DFT results

With PBE, we obtain for BaLa4Y5 (space group P-6m2) a largest atomic magnetic moment of 0.11 μB, a magnetization of 0.01 T, a modulus of the electron spin polarization P(EF) of 5 % and an energy advantage of parallel spin alignment over the best alternative arrangement of 1 meV per magnetic atom.
Calculations on GdOI (space group R-3m) with r2SCAN+rVV10 yield a largest atomic magnetic moment of 6.85 μB, a magnetization of 0.00 T and an energy advantage of parallel spin alignment over the best alternative arrangement of -4 meV per magnetic atom.
Calculations on half-Heusler LaPtBi (space group F-43m) with PBE yield a volume of 28.2 A^3/atom.
With PBE, we obtain for the (010) surface of CrB-type SrGe (space group Cmcm) an E_vac − EF of 2.01 eV.
With VASP (PBEsol), we obtain for GaAs (dopant: Zn, doping density: 10^18.5/cm³, growth: 850 °C at anion share 0.8) a decimal logarithm of the hole number density per cubic centimetre of 18.50, a log10 of the compensating charge density in e/cm³ of 15.74, a common logarithm of the solubility per cubic centimeter of 20.82 and a dopant supersaturation of -1.08 eV.
With VASP (PBEsol with hybrid band edges), we obtain for GaP with 20% GaAs, doped with 10^19.2 cm⁻³ Mg, grown at 725 °C with anion share 0 and 10^−1.5 bar of hydrogen, annealed at 375 °C a decimal logarithm of the hole number density per cubic centimetre of 17.45, a common logarithm of the solubility per cubic centimeter of 17.19 and a dopant supersaturation of 0.372 eV.
Calculations on the helium interstitial (He_i) in Nb4TiSi3 (space group I4/mcm) with r2SCAN yield a binding energy for single-He insertion of -3.30 eV, a lattice volume expansion due to a single helium interstitial of 3.8 Å^3 and a change in total magnetic moment of the cell on adding one He atom of 0.00 μB.
Calculations on the NV defect (q = −1) in 3C-SiC with one C atom in a back position and strain components of −2%, −2% and 0% with r2SCAN hyperfine tensor yield a b(¹³C) at C1 of 31.7 MHz.
With PBE, we obtain for the Si(O)–O–Si dimer capped with F (left) and OCH3 (right) at a strain of +1% a strain and steric energy of 0.30 eV per dimer and an ionization potential (IP) of 4.85 eV.
Calculations on Pt3Sn/Ru(0001) at +2% strain, 200 °C with RPBE energies in a Boltzmann average over cells with 0 to 3 CO yield a coverage of CO of 0.00 ML.
Calculations on PaRu (space group Cmcm) with PBE yield a magnetic moment of 0.00 μ_B/atom.
Calculations on AlNaK2P2 (space group Ibam) with DD-r2SCANH yield a calculated E_gap of 2.99 eV.
Calculations on Y4GaS3 (space group I4/mmm) with r2SCAN yield a magnetic moment of 0.00 μ_B/atom.
Calculations on the (1 0 1) surface of AlTi5Sb2 (space group I4/mcm) with r2SCAN yield an E_vac − EF of 3.86 eV.
Calculations on Bi2Mg2Sr (space group P-3m1) with r2SCAN+rVV10 yield an E_form of -0.75 eV per atom.
Calculations on CdTaBF10 (space group P21/c) with r2SCAN yield an E_form of -3.16 eV per atom.